DFT results

Formula, Space group, measured, Functional, Calculated Eg [eV]
chalcopyrite zinc germanium arsenide, #122, "band gap 1.15 eV (chalcopyrite, at Γ)", HSE06, 1.11
Heusler Ru2MnGa, Fm-3m, -, r²SCAN, 0.00